Simulation summary

Task: estimate the r2SCAN+rVV10 result for a surface W atom (bonded to 10 W, and to Cl and Zr of the adsorbate; 0.1 Å above the adsorbate-free surface's top heavy atom; one of 4 alike) beside intact adsorbed ZrCl4 on bare (110)-oriented tungsten surface (adsorbed at an areal density of 0.88/nm²) (remark: partly dissociated, with a bond stretched by over 18%).
Answer: shortest W-W bond distance 2.73 Å, longest W–W bond 3.26 Å, surface–adsorbate W–Cl bond length 2.55 Å and surface–adsorbate W–Zr bond length 2.87 Å